Computed values

[BEEF-vdW] Co2PtAl4 (R3m), R3m order with 75% unlike pairs (remark: doubtful: it includes the strain energy of another functional's geometry): energy relative to the R-3m ordering with 100% unlike pairs = -20.59 meV/atom